First-principles data

Task: estimate the r²SCAN result for Ga<sub>2</sub>Pt<sub>5</sub>Sr (Immm, #71).
Answer: volume 18 Å³ per atom

Task: estimate the r²SCAN result for MnZn<sub>2</sub>S<sub>3</sub> (Cc, #9).
Answer: volume 20 Å³ per atom

Task: estimate the r2SCAN+rVV10 result for C<sub>13</sub>H<sub>8</sub>N<sub>2</sub>O<sub>5</sub> (P-1, #2).
Answer: volume 10 Å³ per atom

Q: What does r²SCAN give for CrVP (Ima2, #46)?
A: The volume is 12 Å³ per atom.